First-principles data

With RPBE, we obtain for Ni at the (213̄1) twin boundary in hcp Ru (solute concentration at the boundary of 1 atom/0.93 nm²) (remark: the same calculation in r2SCAN missed its lab check) a segregation energy from a substitutional site in bulk Ru (negative if bound) (most stable site) of -0.52 eV.